{"formula": "zircon-type ZrSiO4", "case": "defect pair of hydrogen at an interstitial site and a lanthanum-for-zirconium substitution (H_{i}–La_{Zr}), charge -1, spin 1/2, about C1 symmetry, nucleus: O with 1 Si at 1.60 Å and 2 Zr at 2.15 to 2.20 Å, 2.15 Å from the atom with the most spin", "xc": "r2SCAN on HSE06 geometries", "remark": "this charge is never the stable one; the sign means little, as η is near 1", "C_Q(¹⁷O) [MHz]": -2.53}
{"formula": "theta-aluminum oxide", "case": "oxygen-site vacancy (V_{O}), O site, CN = 3 (Al), d_avg = 1.79 Å, M = 0 μB (q = 0), 1 μB (q = -1)", "xc": "DD-r2SCAN + one-dimensional multiphonon theory with HSE06 coupling", "remark": "such values missed their lab check badly, and real capture can be far faster", "electron capture cross-section σ_n at room temperature via direct multiphonon emission, defect charge q = 0 before capture [cm²]": 1.1e-14}
{"formula": "diffusion of the pair of substitutional Mo and a vacancy on Si sites in bulk C54 TiSi2", "xc": "r²SCAN", "remark": "not checked against measurements", "activation energy for migration [eV]": 1.20}
{"formula": "a-InGaZnO4 (low density, 5.24 g/cc)", "case": "Zn atom (bonded to 5 O; 3.76 Å from the defect) at an O vacancy with one H 3.1 Å away (charge -1; as H on metal; the missing O was bonded to 1 In, 2 Ga and 1 Zn; the metals nearest to the vacant site are Zn at 1.6 Å, In at 2.0 Å, Ga at 2.3 Å, In at 3.2 Å and Ga at 3.4 Å)", "xc": "HSE06 on r2SCAN geometries", "remark": "such values missed their lab check; a learned potential made the glass; it may ionize in a larger cell; metals trap two of the electrons, and in HSE06 such forms are almost never as stable as charge +1", "nuclear quadrupole coupling constant C_Q of ⁶⁷Zn [MHz]": -25.0}
{"formula": "h-boron nitride", "case": "defect pair of a nitrogen-on-boron antisite and a boron-on-nitrogen antisite (N_{B}–B_{N}), at the measured lattice, charge +1, spin 1/2, about Cs symmetry, nucleus: B with 2 N at 1.38 to 1.41 Å and 1 B at 1.69 Å, 2.41 Å from the atom with the most spin", "xc": "DD-PBE0 on HSE06 geometries", "isotropic hyperfine parameter a for ¹¹B [MHz]": -8.42, "axial part b of the boron-11 hyperfine tensor (where A∥ = a + 2b) [MHz]": -1.84, "C_Q(¹¹B) [MHz]": 4.32, "spin density integrated over the atom's Voronoi cell [electrons]": 0.025}
{"formula": "gaseous Fe(CO)4(PMe3)⁻", "case": "doublet, in loosely held pieces, anion of: tetracarbonyl(trimethylphosphine)iron", "xc": "ωB97X-D3(BJ)", "Hirshfeld partial charge on iron [e]": -0.15, "Hirshfeld spin density on Fe": 0.83}
{"formula": "surface reaction Mo(C6H6)2_ads → Mo(C6H6)_ads + C6H6_ads on Mo(110) with an O precoverage of 4.6 × 10¹⁴ atoms/cm²", "case": "slab area 1.75 × 10⁻¹⁴ cm² per cell", "xc": "harmonic transition-state theory on r2SCAN+rVV10//rev-vdW-DF2", "remark": "the same calculation in rev-vdW-DF2 missed its lab check on clean surfaces' barriers; the path may rise further; any barrier to entering the layer is left out; only an estimate, as no saddle converged; may be too fast, as any rise to the separated fragments isn't counted", "decadic logarithm of the reactive sticking coefficient at 300 °C in the absence of blocking by the layer": 0.0}
{"formula": "splitting of surface-bound CH3CH2I into surface-bound CH2CH2I and one hydrogen adatom on rhodium (111) precovered with methylcyclopentadienyl at an areal density of 1.9 nm⁻²", "case": "slab area 1.57 × 10⁻¹⁴ cm² per cell", "xc": "harmonic transition-state theory on rev-vdW-DF2", "remark": "this method missed its lab check on clean surfaces' barriers; only an estimate, as no saddle converged; may be too fast, as any rise to the separated fragments isn't counted; a reactant or product has no intact minimum; further bonds break past the saddle", "log10 of the rate constant of the forward reaction in s⁻¹ at 200 °C": 4.0, "log10 of the rate constant of the forward reaction in s⁻¹ at 300 °C": 5.5, "log10 of the rate constant of the forward reaction in s⁻¹ at 400 °C": 6.5}
{"formula": "product complex of the gas-phase reaction MoH2Cp2 + Si(NH2)4 → MoH2(NH2)Cp + Si(NH2)3(cyclo[CHCHCHCHCH])", "case": "singlet; second reactant: a molecular model of an amino group; surface modeled: silicon nitride", "xc": "ωB97X-D3(BJ)", "distance between the Mo and C atoms whose bond is broken in the reaction [angstrom]": 3.95, "Mo–C Mayer BO (bond cleaved in the reaction)": 0.00, "distance between the Si and N atoms whose bond is broken in the reaction [angstrom]": 3.70, "Si–N Mayer BO (bond cleaved in the reaction)": 0.00, "molybdenum–nitrogen distance for the bond that the reaction forms [angstrom]": 1.97, "Mayer bond order of the new Mo–N bond made by the reaction": 1.06}
{"formula": "SiC", "sg": "P63mc", "case": "Cl on C's site at the C core of the basal 90° Shockley partial, 4H polytype, Burgers vector 1/3⟨1-100⟩, line along ⟨11-20⟩, glide plane (0001), core structure: glide set, with the double-period reconstruction, one defect per 12.3 Å of line", "xc": "HSE06 on r2SCAN geometries", "remark": "the same calculation in r2SCAN missed its lab check in Si", "E_b to the dislocation (E_b > 0 attractive), E_F − E_VBM = 0.49 eV [eV]": 1.37, "E_b to the dislocation (E_b > 0 attractive), E_F − E_VBM = 2.91 eV [eV]": 4.12}
{"formula": "zinc-blende gallium(III) phosphide", "sg": "F-43m, No. 216", "case": "defect pair of an oxygen-for-phosphorus substitution and a nitrogen-for-phosphorus substitution (O_{P}–N_{P}), charge 0, Cs symmetry, local vibrational mode: the 2nd highest of 5", "xc": "RPBE at r2SCAN's lattice", "vibrational wavenumber in the harmonic approximation using a cell with 64 sites and a single k point [cm-1]": 475}
{"formula": "bare hexagonal La2O3(0001) surface", "case": "F atom (in F5Mo; bonded to Mo, and to 2 La of the surface; F-Mo 2.07 Å, F-surface La 2.70 to 2.71 Å) of reacted MoF6 (split into F5MoO (with O from the slab, on La) and F (on La)), coverage 0.83 × 10¹⁴ cm⁻²", "xc": "r2SCAN ΔSCF on r2SCAN+rVV10 geometries", "remark": "not checked against measurements; other products may be lower", "F 1s binding-energy shift excluding final-state relaxation, relative to F bound to Mo in gaseous MoF6 [eV]": -2.45}